Computed values

HSE06+SOC predicts that electron carriers in C₁₂H₁₆Br₂N₂Na₂O₇S₂ in C2, no. 5 (remark: The electrons are so heavy that they may hop rather than move in bands, which the calculation assumes) has a (S²σ/τ)_max at T = 600 K of 9.7 ×10¹⁰ W/(m K² s) and a (S²σ/τ)_max at T = 900 K of 9.1 ×10¹⁰ W/(m K² s). HSE06+SOC gives free holes in HgCd₄Se₅ in R3m, no. 160 a (S²σ/τ)_max at T = 300 K of 3.3 ×10¹⁰ W/(m K² s), a (S²σ/τ)_max at T = 600 K of 12 ×10¹⁰ W/(m K² s) and a (S²σ/τ)_max at T = 900 K of 24 ×10¹⁰ W/(m K² s). HSE06+SOC gives free holes in ZnAl₄O₇ in C2/c, no. 15 (remark: The holes are so heavy that they may hop rather than move in bands, which the calculation assumes) a (S²σ/τ)_max at T = 300 K of 7.8 ×10¹⁰ W/(m K² s). HSE06+SOC gives electrons in Bi4Te3S3 in R3m a (S²σ/τ)_max at T = 900 K subject to abs(S) ≥ 100 μV/K of 4.6 ×10¹⁰ W/(m K² s). HSE06+SOC gives free holes in magnesium sulfide in R3m, no. 160 a (S²σ/τ)_max at T = 600 K of 38 ×10¹⁰ W/(m K² s). HSE06+SOC predicts that electrons in Bi3InTe6 in R3m has a (S²σ/τ)_max at T = 300 K of 5.5 ×10¹⁰ W/(m K² s), a (S²σ/τ)_max at T = 600 K of 16 ×10¹⁰ W/(m K² s) and a (S²σ/τ)_max at T = 900 K of 26 ×10¹⁰ W/(m K² s). r2SCAN+SOC gives free holes in W₂Se₃S in P6̄m2, no. 187 (remark: The undoped crystal's own electrons and holes change the coefficient by 10 μV/K or more up to 10¹⁸ per cm³ at 600 K and up to 10¹⁹ at 900 K, and the second set's often at heavier doping and lower temperature too. Those values, of which some even have their sign reversed, hang on the gap, and on giving electrons and holes the same relaxation time. r2SCAN usually makes a gap too narrow. HSE06 gives these bands a gap of 0.77 eV) a (S²σ/τ)_max at T = 300 K of 8.8 ×10¹⁰ W/(m K² s), a (S²σ/τ)_max at T = 600 K of 19 ×10¹⁰ W/(m K² s) and a (S²σ/τ)_max at T = 900 K of 29 ×10¹⁰ W/(m K² s). r2SCAN+SOC predicts that electron carriers in SnSb₂Te₄ in R3̄m, no. 166 (remark: The undoped crystal's own electrons and holes change the coefficient by 10 μV/K or more up to 10¹⁸ per cm³ at 300 K, up to 10¹⁹ at 600 K and up to 10²⁰ at 900 K, and the second set's often at heavier doping and lower temperature too. Those values, of which some even have their sign reversed, hang on the gap, and on giving electrons and holes the same relaxation time. r2SCAN usually makes a gap too narrow. HSE06 gives these bands a gap of 0.12 eV) has a (S²σ/τ)_max at T = 300 K of 32 ×10¹⁰ W/(m K² s), a (S²σ/τ)_max at T = 600 K of 88 ×10¹⁰ W/(m K² s) and a (S²σ/τ)_max at T = 900 K of 130 ×10¹⁰ W/(m K² s). r2SCAN+SOC gives electrons in Li2BaCd2Ge2 in R-3m (remark: The undoped crystal's own electrons and holes change the coefficient by 10 μV/K or more up to 10²¹ per cm³ at 300 K, up to 10²¹ at 600 K and up to 10²¹ at 900 K, and the second set's often at heavier doping and lower temperature too. Those values hang on the overlap, and on giving electrons and holes the same relaxation time. r2SCAN can close a real gap. HSE06 gives these bands no gap) a (S²σ/τ)_max at T = 300 K of 1.2 ×10¹⁰ W/(m K² s). r2SCAN+SOC gives holes in BaAl2Si2 in Cmcm (remark: The undoped crystal's own electrons and holes change the coefficient by 10 μV/K or more up to 10²¹ per cm³ at 300 K, up to 10²¹ at 600 K and up to 10²¹ at 900 K, and the second set's often at heavier doping and lower temperature too. Those values, of which some even have their sign reversed, hang on the overlap, and on giving electrons and holes the same relaxation time. r2SCAN can close a real gap) a (S²σ/τ)_max at T = 300 K of 0.26 ×10¹⁰ W/(m K² s), a (S²σ/τ)_max at T = 600 K of 0.84 ×10¹⁰ W/(m K² s) and a (S²σ/τ)_max at T = 900 K of 1.6 ×10¹⁰ W/(m K² s). r2SCAN+SOC predicts that holes in BiAlS3 in P21/c has a (S²σ/τ)_max at T = 600 K of 29 ×10¹⁰ W/(m K² s) and a (S²σ/τ)_max at T = 900 K of 36 ×10¹⁰ W/(m K² s). HSE06+SOC predicts that electron carriers in C₄H₁₄F₅N₂Sc in Ibam, no. 72 has a (S²σ/τ)_max at T = 300 K of 26 ×10¹⁰ W/(m K² s), a (S²σ/τ)_max at T = 600 K of 38 ×10¹⁰ W/(m K² s) and a (S²σ/τ)_max at T = 900 K of 43 ×10¹⁰ W/(m K² s). HSE06+SOC gives free holes in Sr₂BiGaO₆ in I4/m, no. 87 a (S²σ/τ)_max at T = 300 K of 35 ×10¹⁰ W/(m K² s), a (S²σ/τ)_max at T = 600 K of 60 ×10¹⁰ W/(m K² s) and a (S²σ/τ)_max at T = 900 K of 67 ×10¹⁰ W/(m K² s). HSE06+SOC gives electron carriers in tungsten diselenide in P6̄m2, no. 187 a (S²σ/τ)_max at T = 300 K subject to abs(S) ≥ 100 μV/K of 10 ×10¹⁰ W/(m K² s). HSE06+SOC predicts that free holes in Ca₄NiO₆ in R3̄c, no. 167 (remark: The holes are so heavy that they may hop rather than move in bands, which the calculation assumes) has a (S²σ/τ)_max at T = 300 K of 14 ×10¹⁰ W/(m K² s), a (S²σ/τ)_max at T = 600 K of 18 ×10¹⁰ W/(m K² s) and a (S²σ/τ)_max at T = 900 K of 18 ×10¹⁰ W/(m K² s). HSE06+SOC gives electron carriers in tuite (tricalcium phosphate) a (S²σ/τ)_max at T = 300 K of 11 ×10¹⁰ W/(m K² s), a (S²σ/τ)_max at T = 600 K of 29 ×10¹⁰ W/(m K² s) and a (S²σ/τ)_max at T = 900 K of 51 ×10¹⁰ W/(m K² s). r2SCAN+SOC gives electron carriers in Ge₃As₂Se₆ in R3̄m, no. 166 (remark: The undoped crystal's own electrons and holes change the coefficient by 10 μV/K or more up to 10¹⁹ per cm³ at 600 K and up to 10²⁰ at 900 K, and the second set's often at heavier doping and lower temperature too. Those values, of which some even have their sign reversed, hang on the gap, and on giving electrons and holes the same relaxation time. r2SCAN usually makes a gap too narrow. HSE06 gives these bands a gap of 0.54 eV) a (S²σ/τ)_max at T = 300 K subject to abs(S) ≥ 100 μV/K of 13 ×10¹⁰ W/(m K² s) and a (S²σ/τ)_max at T = 600 K subject to abs(S) ≥ 100 μV/K of 21 ×10¹⁰ W/(m K² s). HSE06+SOC predicts that electron carriers in Nb₂Co₂GaBi in I4̄2d, no. 122 has a (S²σ/τ)_max at T = 300 K of 12 ×10¹⁰ W/(m K² s), a (S²σ/τ)_max at T = 600 K of 30 ×10¹⁰ W/(m K² s) and a (S²σ/τ)_max at T = 900 K of 54 ×10¹⁰ W/(m K² s). HSE06+SOC gives electron carriers in MoCr₂Si₆ in C222, no. 21 a (S²σ/τ)_max at T = 300 K subject to abs(S) ≥ 100 μV/K of 9.5 ×10¹⁰ W/(m K² s). HSE06+SOC gives electron carriers in WMoSe₄ in P3̄m1, no. 164 a (S²σ/τ)_max at T = 300 K of 17 ×10¹⁰ W/(m K² s), a (S²σ/τ)_max at T = 600 K of 39 ×10¹⁰ W/(m K² s) and a (S²σ/τ)_max at T = 900 K of 60 ×10¹⁰ W/(m K² s). r2SCAN+SOC gives holes in Ag2In2GeSe6 in Cc (remark: The undoped crystal's own electrons and holes change the coefficient by 10 μV/K or more up to 10¹⁹ per cm³ at 900 K, and the second set's often at heavier doping and lower temperature too. Those values, of which some even have their sign reversed, hang on the gap, and on giving electrons and holes the same relaxation time. r2SCAN usually makes a gap too narrow. HSE06 gives these bands a gap of 1.34 eV) a (S²σ/τ)_max at T = 300 K of 6.0 ×10¹⁰ W/(m K² s), a (S²σ/τ)_max at T = 600 K of 15 ×10¹⁰ W/(m K² s) and a (S²σ/τ)_max at T = 900 K of 23 ×10¹⁰ W/(m K² s). HSE06+SOC predicts that free holes in Ca₃Ga₄O₉ in Cmm2, no. 35 (remark: The holes are so heavy that they may hop rather than move in bands, which the calculation assumes) has a (S²σ/τ)_max at T = 900 K of 4.4 ×10¹⁰ W/(m K² s). HSE06+SOC gives free holes in WMo₂Se₂S₄ in P3m1, no. 156 a (S²σ/τ)_max at T = 600 K subject to abs(S) ≥ 100 μV/K of 12 ×10¹⁰ W/(m K² s). HSE06+SOC gives free holes in SrNiTeO₆ in P312, no. 149 (remark: The holes are so heavy that they may hop rather than move in bands, which the calculation assumes) a (S²σ/τ)_max at T = 300 K of 14 ×10¹⁰ W/(m K² s), a (S²σ/τ)_max at T = 600 K of 19 ×10¹⁰ W/(m K² s) and a (S²σ/τ)_max at T = 900 K of 19 ×10¹⁰ W/(m K² s). HSE06+SOC predicts that electron carriers in PdSi₃P₂ in P1, no. 1 has a (S²σ/τ)_max at T = 300 K of 10 ×10¹⁰ W/(m K² s), a (S²σ/τ)_max at T = 600 K of 31 ×10¹⁰ W/(m K² s) and a (S²σ/τ)_max at T = 900 K of 52 ×10¹⁰ W/(m K² s). HSE06+SOC predicts that free holes in W₂MoS₆ in P3m1, no. 156 has a (S²σ/τ)_max at T = 300 K subject to abs(S) ≥ 100 μV/K of 2.9 ×10¹⁰ W/(m K² s) and a (S²σ/τ)_max at T = 600 K subject to abs(S) ≥ 100 μV/K of 7.4 ×10¹⁰ W/(m K² s). r2SCAN+SOC predicts that electron carriers in Ge₇Si₂₅ in P1, no. 1 (remark: The undoped crystal's own electrons and holes change the coefficient by 10 μV/K or more up to 10¹⁹ per cm³ at 900 K, and the second set's often at heavier doping and lower temperature too. Those values hang on the gap, and on giving electrons and holes the same relaxation time. r2SCAN usually makes a gap too narrow. HSE06 gives these bands a gap of 1.04 eV) has a (S²σ/τ)_max at T = 900 K of 76 ×10¹⁰ W/(m K² s). HSE06+SOC gives holes in NaBe4SbO7 in P63mc a (S²σ/τ)_max at T = 600 K of 25 ×10¹⁰ W/(m K² s) and a (S²σ/τ)_max at T = 900 K of 29 ×10¹⁰ W/(m K² s). r2SCAN+SOC predicts that free holes in monocalcium aluminate-II (remark: The holes are so heavy that they may hop rather than move in bands, which the calculation assumes) has a (S²σ/τ)_max at T = 900 K of 3.7 ×10¹⁰ W/(m K² s). r2SCAN+SOC gives free holes in Bi₄Te₅S in Cm, no. 8 (remark: The undoped crystal's own electrons and holes change the coefficient by 10 μV/K or more up to 10¹⁹ per cm³ at 300 K, up to 10²⁰ at 600 K and up to 10²⁰ at 900 K, and the second set's often at heavier doping and lower temperature too. Those values hang on the gap, and on giving electrons and holes the same relaxation time. r2SCAN usually makes a gap too narrow. HSE06 gives these bands a gap of 0.04 eV) a (S²σ/τ)_max at T = 600 K of 28 ×10¹⁰ W/(m K² s) and a (S²σ/τ)_max at T = 900 K of 42 ×10¹⁰ W/(m K² s). r2SCAN+SOC predicts that free holes in Ca₂SnS₄ in Pnma, no. 62 has a (S²σ/τ)_max at T = 600 K of 19 ×10¹⁰ W/(m K² s) and a (S²σ/τ)_max at T = 900 K of 24 ×10¹⁰ W/(m K² s). r2SCAN+SOC gives electrons in Pt2Ge3 in Pnma (remark: The undoped crystal's own electrons and holes change the coefficient by 10 μV/K or more up to 10²¹ per cm³ at 300 K, up to 10²¹ at 600 K and up to 10²¹ at 900 K, and the second set's often at heavier doping and lower temperature too. Those values hang on the overlap, and on giving electrons and holes the same relaxation time) a (S²σ/τ)_max at T = 300 K of 0.37 ×10¹⁰ W/(m K² s) and a (S²σ/τ)_max at T = 600 K of 0.61 ×10¹⁰ W/(m K² s).